When Na1 Se1 Te1 Y1 in R3m is calculated with DFT-LDA, the formation energy is -1.60 eV/atom.